Calculated properties

Si$_{0.5}$Ge$_{0.5}$(100) surface with OH on the dimer Si and H on the dimer Ge, in a zigzag pattern along each row, band of the antisymmetric Mo-O stretch of O bonded to Mo (one mode per cell) at the reacting site after the step O-H* + MoO2Cl2 → O-MoO2Cl* + HCl, supercell cross-section 1.2 nm² / rev-vdW-DF2 (remark: one random arrangement of the alloy; the product may have lower forms) / harmonic wavenumber 929 cm-1
gaseous Hf(MeCp), name: (methylcyclopentadienyl)hafnium / G0W0@ωB97X-D3(BJ)//ωB97X-D3(BJ) (remark: not checked against measurements) / binding energy of occupied level 1, counted from the highest, with levels of like energy grouped 5.9 eV / binding energy of occupied level 2, counted from the highest, with levels of like energy grouped 5.9 eV / binding energy of occupied level 3, counted from the highest, with levels of like energy grouped 6.3 eV / binding energy of occupied level 4, counted from the highest, with levels of like energy grouped 9.2 eV / binding energy of occupied level 5, counted from the highest, with levels of like energy grouped 9.4 eV / binding energy of occupied level 6, counted from the highest, with levels of like energy grouped 12.8 eV
non-crystalline In–Ga–Zn oxide with [In]:[Ga]:[Zn] = 1:1:2, random atom, defectless / LAK ΔSCF on r²SCAN geometries (remark: not checked against measurements; a learned potential made the glass) / average O 1s binding energy of the 3 sites bonded to 1 In and 2 Zn minus the average for O in the defect-free film -0.64 eV / average O 1s binding energy of the 9 sites bonded to 1 In and 3 Zn minus the average for O in the defect-free film -0.10 eV / Zn 2p ⟨ΔE$_{b}$⟩ over 16 sites (zero at the mean Zn binding energy of the film without defects) -0.04 eV / minimum ΔE$_{B}$(Zn 2p) over 16 sites, referenced to the mean for Zn in the defect-free film -0.54 eV / Zn 2p core-level shift (CLS) from the mean Zn 2p BE of the defect-free film, maximum across 16 sites 0.44 eV
bare Pt(111) substrate, ordered monolayer of the sulfonic acid C6H6O3S (R-SO3H → RSO3* + ½ H2, R = phenyl), molecules packed at 4.28 per nm², 2 to a cell / r²SCAN+rVV10 on rev-vdW-DF2 geometries (remark: not checked against measurements) / work function of the unfunctionalized surface 5.84 eV
SiO$_{2}$(101) (α-cristobalite, single SiOH: 4.9 nm⁻²), C atom (in C6H16O4V; bonded to 3 H and C; one of 4 alike) of the adsorbed product of the step O-VO(OiPr)2* + H2O → O-V(OH)2(OiPr)2* (earlier: VO(OiPr)3 binds at O-H and loses OiPr as iPrOH), 0.61 nm⁻² coverage / PBEsol ΔSCF on r²SCAN+rVV10 geometries (remark: not checked against measurements; the product may have lower forms) / core-level C 1s binding-energy shift (relative to C bonded to 3 H and C in gaseous VO(OiPr)3) -0.23 eV
(100)-oriented LiF surface, ligand transfer F* + GaCl3 → Cl* + GaFCl2, which hands Cl to a top Li atom (originally bonded to 5 F), 1.18 nm^2 surface supercell / rev-vdW-DF2//r²SCAN+rVV10 (remark: not checked against measurements; the product has a lower form) / E$_{rxn}$, isolated reactants to isolated products 2.17 eV
hydroxylated rutile SnO$_{2}$(110), 4.7 OH_t and 4.7 OH_b per nm², surface O atom (bonded to Sn, and to Si of the adsorbate; accepting an H bond from O; level with the adsorbate-free surface's top heavy atom) beside the adsorbed product of the step O-H* + Si2Cl6 → O-Si(SiCl3)Cl2* + HCl (SiCl3 = trichlorosilyl), 0.78 nm⁻² coverage / r²SCAN+rVV10 (remark: the product may have lower forms) / bonded O–Sn distance 2.03 Å / length of the O-Si bond to the adsorbed species 1.60 Å / acceptor···H separation in the H bond accepted from O–H 2.05 Å
nickel monoaluminide (Pm$\bar{3}$m), under uniaxial tension along [221], all other stress components relaxed / r2SCAN (remark: past the first instability in r2SCAN) / [1$\bar{1}$0] lateral strain at a longitudinal tensile strain of 25% -0.3 %
wurtzite gallium mononitride, Ca dopant on a Ga site complexed with a P dopant on a N site, M$_{tot}$ = 1 μ_B at q = +2, M$_{tot}$ = 0 μ_B at q = +1, metastable state at q = +1 / r²SCAN + one-dimensional multiphonon theory with HSE06 coupling (remark: it has rearranged away from the named sites; one charge is never the lowest (negative U); other routes probably dominate; such values missed their lab check badly, and real capture can be far faster) / electron-capture cross section of the +2 charge state at 300 K, direct multiphonon process 1.2e-22 cm²
two-atom system of uncharged Lu and Ta in free space, lowest potential curve found, separated-atom asymptote set to zero / scalar-relativistic r²SCAN (remark: not checked against measurements; lacks spin-orbit coupling, which matters here) / V(r = 1.1 Å) 152.6 eV / V(r = 1.2 Å) 93.77 eV / V(r = 1.3 Å) 58.31 eV / V(r = 1.4 Å) 35.92 eV / V(r = 1.5 Å) 21.48 eV / V(r = 1.6 Å) 12.44 eV
adsorbate-free Pd(111), surface Pd atom (bonded to 9 Pd, and to C of the adsorbate; 0.1 Å above the adsorbate-free surface's top heavy atom; one of 4 alike) beside the adsorbed product of the step CoCp(CO)2 → Co(C5H5)(CO)* + CO*, 0.95 nm⁻² coverage / r²SCAN on r²SCAN+rVV10 geometries (remark: may be in another magnetic state; the product may have lower forms) / ground-state q$_{Bader}$(Pd) 0.06 e / net Bader charge of the core-ionized palladium atom, core-hole charge included 0.24 e / peak-to-peak variation of the initial-state palladium 3d5/2 shift among like atoms 0.37 eV
hydroxylated ($\bar{1}$11) face of monoclinic-phase HfO$_{2}$ with singly coordinated OH at 2.3 nm⁻² and bridging OH at 2.3 nm⁻², band of the O-H stretch of OH bonded to Hf (one mode per cell) at the reacting site before the step O-H* + SiH3(NSi2H6) → O-SiH3* + disilazane, supercell cross-section 1.3 nm² / PBEsol (remark: such values missed their lab check in r2SCAN+rVV10) / harmonic wavenumber 3704 cm-1